DFT results

- Rh (Fm-3m, no. 225), [001] step on the (110) surface, no reconstruction, monolayer-high, from the (650) vicinal surface with 14.7 Å wide terraces: r2SCAN+rVV10 on rescaled PBEsol geometries (remark: this method missed its lab check; not converged with the slab's thickness or the k-mesh; run without spin, though a magnetic state lies lower) energy to form one repeat length of step edge 296 meV, ledge energy per unit length 77.9 meV/Å